{"formula": "CaMnRuSi2", "sg": "I-4m2", "case": "spins up-up-down", "xc": "DFT-r2SCAN", "remark": "doubtful", "energy relative to the ferromagnetically initialized state [meV per Mn atom]": 139.4}
{"formula": "Cu₂MnSn", "sg": "Fm3̄m", "case": "up-up-down-down antiferromagnetic order", "xc": "DFT-PBEsol", "remark": "doubtful", "energy relative to the ferromagnetically initialized state [meV per Mn atom]": 73.48}
{"formula": "MgMnF₆", "sg": "Fm3̄m", "case": "90° magnetic spiral", "xc": "DFT-HSE06", "remark": "doubtful: the k-mesh, or the interpolation on it, may be too coarse", "energy relative to the ferromagnetically initialized state [meV per Mn atom]": -0.035}
{"formula": "Ba₂PbMnO₆", "sg": "P3̄m1", "case": "120° magnetic spiral", "xc": "LDA+U", "remark": "doubtful", "energy relative to the ferromagnetically initialized state [meV per Mn atom]": -13.78}